First-principles data

crystal; space group; method; energy of mixing from InVO4 and InTaO4 in the Cmcm structure [meV/atom]
VTaIn2O8; Amm2, orthorhombic; DFT-PBE; 7.963